Calculated properties

Compound & Space group & Case & Theory & Result \\
\hline
ZnCdI$_{4}$ & P222$_{1}$, orthorhombic & - & r2SCAN & E$_{f}$ -0.87 eV per atom \\
Ta$_{4}$W$_{2}$Ti$_{3}$ & P$\bar{3}$m1, trigonal & at the lattice parameters of Ta$_{4}$W$_{2}$Mo$_{3}$ & HSE03 & density of states within about 0.2 eV of the Fermi energy 1.219 states/eV per atom \\